First-principles data

crystal, symmetry, functional, result
SrRhF6, Fm-3m, r2SCAN, Rh–F nearest-neighbor distance 1.91 Å; Sr–F nearest-neighbor distance 2.40 Å
Rb2PaUO6, P4/mmm, r2SCAN, U–O nearest-neighbor distance 2.16 Å; Pa–O nearest-neighbor distance 2.18 Å; Rb–O nearest-neighbor distance 3.06 Å
Rb3Y2HfS6, C2/m, r2SCAN+rVV10, Hf–S nearest-neighbor distance 2.60 Å; Y–S nearest-neighbor distance 2.75 Å; Rb–S nearest-neighbor distance 3.22 Å
Ti3Ag4, I4/mmm, r2SCAN, Ti–Ag nearest-neighbor distance 2.79 Å
LiICl6, C2/m, r2SCAN+rVV10, I–Cl nearest-neighbor distance 2.47 Å; Li–Cl nearest-neighbor distance 2.49 Å
FeCoAs, F-43m, r2SCAN, Co–As nearest-neighbor distance 2.38 Å; Fe–Co nearest-neighbor distance 2.38 Å
Sc2V3Ge4, Pnma, r2SCAN, V–Ge nearest-neighbor distance 2.50 Å; shortest Ge–Ge distance 2.55 Å; Sc–Ge nearest-neighbor distance 2.69 Å
PbCuAsS3, Pmn21, r2SCAN, Cu–S nearest-neighbor distance 2.26 Å; As–S nearest-neighbor distance 2.27 Å; Pb–S nearest-neighbor distance 2.81 Å
Pt3Al, P4/mbm, r2SCAN, Pt–Al nearest-neighbor distance 2.54 Å
Bi3Se4, Cmmm, r2SCAN+rVV10, Bi–Se nearest-neighbor distance 2.92 Å
Sr2PdCu3As4, P-4m2, r2SCAN, Cu–As nearest-neighbor distance 2.45 Å; Pd–As nearest-neighbor distance 2.55 Å; Sr–As nearest-neighbor distance 3.29 Å
CsTl2AcBr6, R3, r2SCAN+rVV10, Ac–Br nearest-neighbor distance 3.03 Å; Tl–Br nearest-neighbor distance 3.24 Å; Cs–Br nearest-neighbor distance 3.50 Å